Calculated properties

| crystal | case | functional | remark | ⁶⁷Zn quadrupole coupling C_Q (eQV_zz/h) [MHz] | EFG tensor asymmetry |
|---|---|---|---|---|---|
| amorphous InGaZnO4 (cooled at 270 K/ps) | Zn atom (bonded to 4 O at 1.93 to 2.06 Å), defect-free, quenched sample 6 | DFT (r2SCAN) | such values missed their lab check; a learned potential made the glass | 39.4 | 0.20 |